Calculated properties

Q: What does r2SCAN+rVV10 give for BFeY2 [R3m, #160] (remark: metallic, and in good metals electrons carry most of the heat)?
A: The bulk-to-shear modulus ratio is 2.86, the longitudinal acoustic velocity is 4.19 km/s, the transverse wave speed cT is 2.05 km/s, the Debye-averaged speed of sound is 2.30 km/s, the θD is 251 K and the minimum lattice thermal conductivity is 0.62 W m-1 K-1.

Q: What does r2SCAN give for CNbScSn [P6_3mc, #186]?
A: The Drude plasma frequency is 4.18 eV, the RMS Fermi velocity is 5.30 ×10⁵ m/s, the ρ0λ product is 15.6 ×10⁻¹⁶ Ω m², the ħω_p,min is 3.22 eV, the ħω_p (max) is 4.59 eV and the product of resistivity and electron mean free path along the most favourable axis is 13.0 ×10⁻¹⁶ Ω m².

Task: estimate the r2SCAN result for Ir3La2Ni [R-3m, #166].
Answer: 5d-projected electron count per Ir site in the occupied bands 8.0 and centre of gravity of the occupied Ir 5d states with respect to the Fermi energy -2.76 eV

Task: estimate the r2SCAN result for Pd5Si2 [C2/c, #15].
Answer: C11 239 GPa, C12 150 GPa, C13 117 GPa, C22 204 GPa, C23 173 GPa and C33 197 GPa

Q: What does r2SCAN give for YbIrSn [P-62m]?
A: The Sn-site Vzz is -1.61 ×10²¹ V/m² and the asymmetry parameter of the electric field gradient at Sn is 0.60.

Task: estimate the r2SCAN result for HfZrCu2 [P4/mmm].
Answer: average volume per atom 17.1 Å³/atom

Q: What does r2SCAN+rVV10 give for Br6K2Ru [C2/m, #12]?
A: The electron DOS mass mde is 7.8 m0, the conduction-band effective DOS at 300 K is 5.5e+20 cm⁻³, the gap to the next-higher conduction band in the same spin channel is 0.00 eV, the mh* is 5.5 m0, the valence band DOS mass is 6.7 m0 and the VB effective density of states at 300 K is 4.4e+20 cm⁻³.

Q: What does r2SCAN+rVV10 give for the 119Sn Mössbauer spectrum of Cs3Sn2GeBr9 [P-3m1]?
A: The chemical isomer shift of tin relative to SnO2 or CaSnO3 is 3.97 mm/s, the Sn Mössbauer ΔEQ is 0.01 mm/s, the Sn-site Vzz is -0.091 ×10²¹ V/m² and the asymmetry parameter of the electric field gradient at Sn is 0.00.